{"formula": "Cs2PtF6", "sg": "P-3m1", "xc": "r2SCAN", "⟨q_Bader⟩(Cs) [e]": 0.94, "⟨q_Bader⟩(Pt) [e]": 2.00, "⟨q_Bader⟩(F) [e]": -0.65}
{"formula": "SrPdZnSn2", "sg": "P4/nmm", "xc": "r2SCAN", "⟨q_Bader⟩(Sr) [e]": 1.41, "⟨q_Bader⟩(Pd) [e]": -1.00, "⟨q_Bader⟩(Zn) [e]": -0.08, "⟨q_Bader⟩(Sn) [e]": -0.16}
{"formula": "Ba3LaBiS6", "sg": "R-3c, rhombohedral", "xc": "r2SCAN+rVV10", "⟨q_Bader⟩(Ba) [e]": 1.50, "⟨q_Bader⟩(La) [e]": 1.88, "⟨q_Bader⟩(Bi) [e]": 1.28, "⟨q_Bader⟩(S) [e]": -1.28}
{"formula": "CaZn11Si", "sg": "C2/m", "xc": "r2SCAN", "⟨q_Bader⟩(Ca) [e]": 1.34, "⟨q_Bader⟩(Zn) [e]": -0.07, "⟨q_Bader⟩(Si) [e]": -0.53}
{"formula": "FePtCl6·6H2O", "sg": "P-1, triclinic", "xc": "r2SCAN+U+rVV10", "⟨q_Bader⟩(Fe) [e]": 1.57, "⟨q_Bader⟩(Pt) [e]": 1.08, "⟨q_Bader⟩(O) [e]": -1.24, "⟨q_Bader⟩(H) [e]": 0.62, "⟨q_Bader⟩(Cl) [e]": -0.44}
{"formula": "Zn2Ni9O13", "sg": "C2/m, monoclinic", "xc": "r2SCAN+U", "⟨q_Bader⟩(Zn) [e]": 1.39, "⟨q_Bader⟩(Ni) [e]": 1.36, "⟨q_Bader⟩(O) [e]": -1.15}
{"formula": "Cs5KF6", "sg": "C2/m", "xc": "r2SCAN", "⟨q_Bader⟩(Cs) [e]": 0.89, "⟨q_Bader⟩(K) [e]": 0.89, "⟨q_Bader⟩(F) [e]": -0.89}
{"formula": "Cs3Np2Cl9", "sg": "R-3c, rhombohedral", "xc": "r2SCAN+U", "⟨q_Bader⟩(Cs) [e]": 0.90, "⟨q_Bader⟩(Np) [e]": 2.07, "⟨q_Bader⟩(Cl) [e]": -0.76}
{"formula": "K3Bi3ZrS8", "sg": "R-3m, rhombohedral", "xc": "r2SCAN+rVV10", "⟨q_Bader⟩(K) [e]": 0.82, "⟨q_Bader⟩(Bi) [e]": 1.40, "⟨q_Bader⟩(Zr) [e]": 2.21, "⟨q_Bader⟩(S) [e]": -1.11}
{"formula": "Th6BCl15", "sg": "Im-3m", "xc": "r2SCAN+rVV10", "⟨q_Bader⟩(Th) [e]": 2.16, "⟨q_Bader⟩(B) [e]": -2.32, "⟨q_Bader⟩(Cl) [e]": -0.71}
{"formula": "MgPd6Cu2", "sg": "P42/mnm, tetragonal", "xc": "r2SCAN", "⟨q_Bader⟩(Mg) [e]": 1.61, "⟨q_Bader⟩(Pd) [e]": -0.32, "⟨q_Bader⟩(Cu) [e]": 0.16}
{"formula": "ZrVB4", "sg": "P6/mmm, hexagonal", "xc": "r2SCAN", "⟨q_Bader⟩(Zr) [e]": 1.58, "⟨q_Bader⟩(V) [e]": 1.34, "⟨q_Bader⟩(B) [e]": -0.73}
{"formula": "BaSrNiRh", "sg": "R3m, rhombohedral", "xc": "r2SCAN+rVV10", "⟨q_Bader⟩(Ba) [e]": 0.84, "⟨q_Bader⟩(Sr) [e]": 0.99, "⟨q_Bader⟩(Ni) [e]": -0.61, "⟨q_Bader⟩(Rh) [e]": -1.22}
{"formula": "Mg17IrZn11", "sg": "Cm, monoclinic", "xc": "r2SCAN", "⟨q_Bader⟩(Mg) [e]": 1.43, "⟨q_Bader⟩(Ir) [e]": -3.95, "⟨q_Bader⟩(Zn) [e]": -1.84}
{"formula": "Sr3IrIn3Ge2", "sg": "P-62m, hexagonal", "xc": "r2SCAN", "⟨q_Bader⟩(Sr) [e]": 1.32, "⟨q_Bader⟩(Ir) [e]": -1.54, "⟨q_Bader⟩(In) [e]": 0.09, "⟨q_Bader⟩(Ge) [e]": -1.35}
{"formula": "YIrGe", "sg": "P-62m, hexagonal", "xc": "r2SCAN", "⟨q_Bader⟩(Y) [e]": 1.71, "⟨q_Bader⟩(Ir) [e]": -1.10, "⟨q_Bader⟩(Ge) [e]": -0.60}